[HSE06 ΔSCF on r²SCAN geometries] reduced-density amorphous InGaZnO₄ (ρ = 5.24 g cm⁻³), O atom (of a hydroxyl; neighbours In at 2.12 Å (which has 5 O), In at 2.19 Å (6 O); H at 0.969 Å; 0.97 Å from the defect) at an O vacancy holding two H (charge +2; as one H on metal and a hydroxyl; the missing O was bonded to 2 In and 1 Ga; nearest metals Ga at 1.8 Å, In at 2.3 Å, In at 2.4 Å, Ga at 3.2 Å and In at 3.4 Å) (remark: a learned potential made the glass; without the cell's charged background, about 0.2 eV higher per unit of positive charge): O 1s binding energy relative to the average for oxygen in the defect-free film = 1.68 eV